amorphous InGaZnO_x (In/Ga/Zn molar ratio 5/1/6), O atom (neighbours Zn at 2.00 Å (which has 5 O), In at 2.11 Å (6 O), In at 2.15 Å (5 O), In at 2.28 Å (6 O)), pristine structure from quench run 5 / LAK ΔSCF on r2SCAN geometries (remark: not checked against measurements; a learned potential made the glass) / ΔBE(O 1s) relative to the O mean in the defect-free film -0.42 eV